- ordered Hf$_{0.5}$Zr$_{0.5}$O$_{2}$ (Pc, no. 7), Y on the Hf site neighboring a vacant O site, ordered alloy, ground-state structure in each charge state: r²SCAN (remark: not checked against measurements) lowest eigenvalue of the elastic dipole tensor in charge state -1, with the Fermi level at the VBM (positive for lattice expansion) 4.0 eV, intermediate principal value of the force dipole tensor (elastic dipole, positive for dilation of the crystal) in the -1 charge state, E$_{F}$ at the valence band top 7.2 eV, highest principal component of the elastic dipole tensor, P$_{max}$ (charge state -1, Fermi level at the valence band maximum, positive for expansion of the host) 10.4 eV
- clean copper (100) surface, ordered monolayer of the phosphonic acid C2H7O3P (R-PO(OH)2 → RPO3H* + ½ H2, R = ethyl): rev-vdW-DF2 (remark: this kind of calculation missed its lab check; at one density or more, a proton has passed between the heads, so the equation gives their average form) SAM packing density with the lowest energy per adsorbate (3.94 vs 4.51 vs 5.26) 4.51 molecules/nm²
- F diffusion along the Σ5 (001) twist grain boundary in fcc Rh: r²SCAN (remark: this method missed its lab check) excess energy of F on a substitutional site over the most favorable F configuration there 0.00 eV, energy of the F–vacancy complex on Rh sites above the most stable F configuration there 0.67 eV, interstitial F energy relative to the most stable F site there 0.63 eV
- Mo3Si (Pm-3n), Pt migration by the vacancy mechanism, on Mo's site, paired with a vacancy of Mo: optB86b-vdW on r²SCAN geometries (remark: the same calculation in r2SCAN missed its lab check; an upper bound) activation energy of diffusion at a fixed vacancy concentration 1.63 eV
- cubic OsAl intermetallic (Pm$\bar{3}$m, no. 221), Na diffusion via vacancies, substitutional on the Al site, paired with V_Al: r²SCAN (remark: not checked against measurements; a lower, disordered structure isn't counted; in the lowest pair an atom of Os has filled the Al vacancy and left its own site empty) solute–vacancy binding energy (positive = attractive) 0.74 eV
- gaseous SnF4(py), name: tetrafluoro(pyridine)tin: G0W0@ωB97X-D3(BJ)//ωB97X-D3(BJ) (remark: not checked against measurements) binding energy of occupied level 14 counted down from the HOMO, degenerate levels counted once 17.5 eV, binding energy of occupied level 15 counted down from the HOMO, degenerate levels counted once 17.7 eV, binding energy of occupied level 16 counted down from the HOMO, degenerate levels counted once 18.2 eV, binding energy of occupied level 17 counted down from the HOMO, degenerate levels counted once 19.5 eV, binding energy of occupied level 18 counted down from the HOMO, degenerate levels counted once 22.1 eV, binding energy of occupied level 19 counted down from the HOMO, degenerate levels counted once 25.7 eV
- F-doped Σ3 (111)[1$\bar{1}$0] symmetric tilt grain boundary of fcc Al, one impurity atom per 0.83 nm²: PBEsol (remark: only its sign in r2SCAN was checked against measurements) Rice-Wang change in cleavage work per impurity atom (negative when embrittling), impurity left in place on cleavage -1.24 eV
- gas-phase dissociative electron attachment e⁻ + SeCl(NEt2) → SeCl⁻ + NEt2: r²SCAN-D4//ωB97X-D3(BJ) (remark: not checked against measurements) thermochemical reaction threshold ΔE(0 K) -0.17 eV
- fluorinated monoclinic HfO2(-111), with 18.3 F per nm², ligand transfer F* + Al(CH3)3 → CH3* + AlF(CH3)2, which hands CH3 to a top Hf atom (originally bonded to 5 F and 3 O; already with 1 CH3 in place of as many F), 1.31 nm² cell: transition-state theory on ωB97M-V//r²SCAN+rVV10 (remark: r2SCAN+rVV10 missed its lab check on barriers; a higher saddle may lie on the way; a surface atom is also pulled from its site; the products lie above the transition state; the starting surface has a lower form; the surface is metastable, as it has a lower form) log10 of the rate of passing over the activation barrier in s⁻¹ per available site, gas reactant at 1 Torr, 150 °C -3.2, log10 of the rate of passing over the activation barrier in s⁻¹ per available site, gas reactant at 1 Torr, 250 °C -2.8, log10 of the rate of passing over the activation barrier in s⁻¹ per available site, gas reactant at 1 Torr, 350 °C -2.5, log10 of the rate constant (s⁻¹) from the adsorbed state at 150 °C 0.3, log10 of the rate constant (s⁻¹) from the adsorbed state at 250 °C 2.4, log10 of the rate constant (s⁻¹) from the adsorbed state at 350 °C 3.8
- a 2-atom Bi cluster on bare GaN(10-10), lowest heaped or upright form: r²SCAN+rVV10 min. d(Bi–Bi), intracluster 2.67 Å, closest contact with a surface Ga atom 3.25 Å, total Bader charge of the cluster 0.09 e, net spin magnetization of the cluster by Hirshfeld partitioning 0.2 μB, energy to detach the cluster from the support with its shape held frozen (positive if bound) 0.62 eV
- surface reaction WO$_{2}$(C$_{2}$H$_{5}$)Cl_ads → WO$_{2}$Cl_ads + C$_{2}$H$_{5}$_ads over W(110): harmonic transition-state theory on optB88-vdW//rev-vdW-DF2 (remark: the same calculation in rev-vdW-DF2 missed its lab check on barriers) 200 °C forward rate constant, log10(k/s⁻¹) 6.0, 300 °C forward rate constant, log10(k/s⁻¹) 7.2, 400 °C forward rate constant, log10(k/s⁻¹) 8.0, log10 of the site-normalized backward rate constant in s⁻¹ at unit coverages, 300 °C 4.3
- pristine TiN (100) facet, N atom (bonded to 2 C and Si, and to Ti of the surface) of intact adsorbed SiH3(NMe2), θ = 0.86 nm⁻²: PBEsol ΔSCF on r²SCAN+rVV10 geometries (remark: not checked against measurements; the hole is probably overscreened in this small cell) core-level N 1s binding-energy shift (relative to N bonded to 2 C and Si in gaseous SiH3(NMe2), after adding the adsorbate-free surface's work function) -1.76 eV
- one Na atom on free-standing monolayer 1H-MoS$_{2}$ with one S vacancy in the top face, under 6% biaxial tensile strain, adsorption from the upper side, 80 sheet atoms per supercell: r²SCAN+rVV10 HOMO level, with the atom-side vacuum level as zero -5.33 eV, LUMO energy relative to the vacuum level on the atom's side -4.87 eV
- acid hydrolysis of the In–As bond in the InAs cluster model In(OH)$_{2}$(H$_{2}$O)-AsH$_{2}$ by aqueous H$_{3}$O⁺, etchant 1 mol dm⁻³, 1 additional explicit solvent water, hydrolytic cleavage: r²SCAN-D4/SMD//B3LYP-D4 (remark: this method missed its lab check; the metal has fewer neighbors than in many solids, so may react far more easily than its film; the metal may hold too few waters; with so few waters the barrier may be far off; ωB97M-V's barriers on metals are below measured ones) Gibbs free energy barrier at 25 °C (largest rise from the reactants or any preceding minimum) 99.7 kJ/mol, log10 of the Eyring rate constant per bond (s⁻¹) at 25 °C and 1 M etchant -4.7
- bare m-ZrO$_{2}$($\bar{1}$11), reaction N2H4 → NHNH2* + H* (dissociative adsorption), computational cell spanning 1.33 nm^2: r²SCAN+rVV10 surface-normal dipole change per cell (outward positive), from the surface before the step to the adsorbed products 0.37 e Å
- zero-bias junction of FE Hf$_{0.5}$Zr$_{0.5}$O$_{2}$(001) (Pca2_1) with Ti-terminated TiN(111) on both sides, 8 cation planes thick, ordered alloy, rock-salt TiN strained to fit the film, abrupt single-domain model, polarization counted from cubic fluorite, with W in place of all the outermost cations and 1 O added for each outermost cation at its top interface, polarized away from the top interface: r²SCAN+rVV10 (remark: not checked against measurements; the film became distorted at an interface) P$_{z}$(film center)/P$_{z}$(bulk) 68 %